Simulation summary

Au2SnBi (Pmmn) was studied in HISS+SOC, where its density of states within about 0.2 eV of the Fermi level equals 0.344 states/eV per atom.